Simulation summary

With DFT-r2SCAN, we obtain for a neutral rhodium-site vacancy (V_Rh) in MgRh4NiIn2 [#123] (32-atom cell, chemical potentials of the pure elements) a defect formation energy of 1.10 eV.
Calculations on Na4C4PN3 [#42] with DFT-PBEsol yield a mean electron mass of 1.56 electron masses.
Calculations on the (001) KAuI4 surface [#14] (thickness t = 13.5 Å) with DFT-r2SCAN yield an ionization potential of 5.74 eV.
With DFT (LDA), we obtain for a neutral silver-site vacancy (V_Ag) (next to 10 Ag and 2 Cr) in CrAg8 [#139] (27-atom host supercell, Cr-rich regime) (remark: doubtful: it includes the strain energy of another functional's geometry) a defect formation energy of 1.55 eV.
Calculations on iron substituting for cobalt (Fe_Co) in Sr2CoTeO6 [#14] (on 1 of 4 sublattice sites) with r2SCAN+rVV10 yield a net spin moment of the cell of 13 μB and a largest spin moment on one atom of 3.566 μB.
Calculations on Cd substituting for Al in V2Ir3Al [P4/mmm] (1 in 4) with DFT-PBEsol yield a density of states within about 0.4 eV of the Fermi level of 0.822 states/eV per atom.
Calculations on the (100) LaNiCuSi2 surface [#129] (thickness t = 8.2 Å) with DFT-r2SCAN yield a theoretical band gap of 0.00 eV.
Calculations on a neutral indium-site vacancy (V_In) (site 2 of 4) in CaSc2In9 [#123] (calculated in a cell of 24 atoms) with DFT-PBEsol (remark: doubtful) yield a density of states within about 0.4 eV of the Fermi level of 0.500 states/eV per atom.
With r2SCAN+SOC, we obtain for the (101) Ta5WRu4 surface [#123] (thickness t = 9.4 Å) a work function of 4.34 eV.
With DFT-r2SCAN, we obtain for the (001) CrCu8 surface [#139] (thickness t = 3.6 Å) a mean distance to the nearest neighbour of 2.457 Å, a distance between the film's outermost nuclei of 2.223 Å and a shortest distance between two atoms of 2.437 Å.
With r2SCAN+D3(BJ), we obtain for bismuth substituting for tin (Bi_Sn) in Hf2ZrSnSe8 [#156] (on 1 of 4 sublattice sites) a substitution energy of 1.12 eV.
Calculations on Hf substituting for La in LaAuS2 [C2/m] (1 in 9) with DFT-HSE06 yield a theoretical widest gap near the Fermi level of 2.089 eV and a theoretical gap between filled and empty levels of 0.000 eV.
With DFT-r2SCAN, we obtain for the (001) CrRh2 surface [#141] (thickness t = 16.9 Å) (remark: doubtful) a work function of 4.74 eV.
With DFT-r2SCAN, we obtain for a neutral P interstitial in Ca4GaP [P4/mmm] (24-atom cell) a largest shift of a host atom of 0.209 Å.
Calculations on the (110) surface of MoFe2Pt3 [P4/mmm] (7.6 Å film) with DFT-r2SCAN yield a net moment of 1.18 μB per atom.
Calculations on the (100) Cd3Zn2S3Se2 surface [#44] (thickness t = 8.1 Å) with Stillinger-Weber (force field) yield a surface energy of 0.92 J/m².
Calculations on Nb2Te3 [#11] with PET-OMAD-S (machine-learned potential) yield a volume of 23.8 Å³ per atom.
With DFT-r2SCAN, we obtain for V substituting for Ti in ZrTiFe2 [P4/mmm] (1 in 8) a lattice constant a of 3.037 Å, a lattice constant c of 6.117 Å, a mean distance from the doped site to its 8 nearest neighbours of 2.541 Å and a change in volume per atom of -0.675 %.
With DFT-PBEsol, we obtain for the (110) Ir2Ni5Ga surface [#69] (thickness t = 8.3 Å) a surface energy of 2.15 J/m².
With rVV10, we obtain for chromium substituting for selenium (Cr_Se) (site 1 of 2) in epsilon-InSe (on 1 of 16 sublattice sites) a net spin moment of the cell of 4 μB and a largest spin moment on one atom of 3.864 μB.
With optB88-vdW, we obtain for a neutral aluminum-site vacancy (V_Al) in Cu3AlTe4 [#121] (calculated in a cell of 32 atoms) a density of states within about 0.4 eV of the Fermi level of 0.642 states/eV per atom.
Calculations on a neutral zinc-site vacancy (V_Zn) (site 2 of 3) in Au4Zn3In [#123] (calculated in a cell of 32 atoms) with DFT-HSE06 yield a density of states within about 0.4 eV of the Fermi level of 0.231 states/eV per atom.
Calculations on platinum substituting for gallium (Pt_Ga) in corundum-type Ga2O3 (on 1 of 16 sublattice sites) with DFT-HSE06 yield a theoretical widest gap near the Fermi level of 2.321 eV, a theoretical gap between filled and empty levels of 1.524 eV, a net spin moment of the cell of 1 μB and a largest spin moment on one atom of 0.605 μB. Measurements on undoped Ga2O3 (α, corundum, R-3c) find a band gap of 5.1 eV.
Calculations on Hg2SeTe [Pmn21] with HSE12 yield a theoretical band gap of 0.00 eV.